{"formula": "ordered Sn0.125Ge0.125Si0.75", "sg": "No. 111", "xc": "vdW-DF-cx", "computed occupied-unoccupied gap [eV]": 0.066}
{"formula": "SnGeSeTe", "sg": "No. 160", "case": "point defect P_Te, 1/7 substitution", "xc": "GGA-PBEsol", "computed occupied-unoccupied gap [eV]": 0.000, "computed maximum bandgap in the neighbourhood of the Fermi energy [eV]": 0.206}